Simulation summary

Task: estimate the MS-B86bl result for Sb incorporated on the Si sublattice in Zr5Si3 (space group P-31m, no. 162) (sublattice concentration 1/18).
Answer: density of states N(E) averaged over approximately EF ± 0.4 eV 0.512 states/eV per atom

Q: What does r2SCAN give for a neutral Ag vacancy (site 5 of 7) in PtPdAg14 (space group Amm2) (32-atom cell)?
A: The density of states N(E) averaged over approximately EF ± 0.4 eV is 0.297 states/eV per atom.

Task: estimate the r2SCAN result for Ni3Fe3Mn (space group R3m, no. 160).
Answer: density of states N(E) averaged over approximately EF ± 0.4 eV 0.923 states/eV per atom, spin polarization near the Fermi level -40.23 % and largest single-site spin moment (m_max) 2.735 μ_B

Q: What does r²SCAN+D3(BJ)-ATM+SOC give for a neutral In-on-Au antisite in InAuSb (space group F-43m, no. 216) (periodic cell with 48 atoms)?
A: The density of states N(E) averaged over approximately EF ± 0.4 eV is 0.488 states/eV per atom.

Task: estimate the HSE06 result for a neutral Mo-on-Pd antisite (5-fold site) in MoPd2Ge3 (space group Pmc21) (24-atom cell).
Answer: density of states N(E) averaged over approximately EF ± 0.4 eV 0.307 states/eV per atom

Task: estimate the r2SCAN result for a neutral Ru vacancy (4-fold site) in V2Ru3In (space group P4/mmm) (24-atom cell).
Answer: density of states N(E) averaged over approximately EF ± 0.4 eV 0.793 states/eV per atom

Task: estimate the LDA result for Ti2Zr5N7 (space group I4/mmm, no. 139).
Answer: density of states N(E) averaged over approximately EF ± 0.4 eV 0.374 states/eV per atom

Task: estimate the r2SCAN result for Pd incorporated on the Ni sublattice in GaNiIrMg (space group F-43m, no. 216) (sublattice concentration 1/8).
Answer: density of states N(E) averaged over approximately EF ± 0.4 eV 0.382 states/eV per atom

Q: What does HSE06 give for In incorporated on the Ge sublattice in NiCaGe (space group P4/nmm, no. 129) (sublattice concentration 1/8)?
A: The density of states N(E) averaged over approximately EF ± 0.4 eV is 0.421 states/eV per atom.

Task: estimate the HSE06 result for vanadium incorporated on the Nb sublattice (8-fold site) in CrMo3Nb4 (space group P4/mmm, no. 123) (sublattice concentration 1/16).
Answer: density of states N(E) averaged over approximately EF ± 0.4 eV 0.646 states/eV per atom

Task: estimate the SOGGA result for a neutral Pb-on-S antisite in PbTa3S6 (space group P63/mcm, no. 193) (periodic cell with 40 atoms).
Answer: density of states N(E) averaged over approximately EF ± 0.4 eV 0.330 states/eV per atom

Q: What does r2SCAN give for a neutral N vacancy in NiRh2MgN (space group P4/mmm, no. 123) (periodic cell with 30 atoms)?
A: The density of states N(E) averaged over approximately EF ± 0.4 eV is 0.717 states/eV per atom.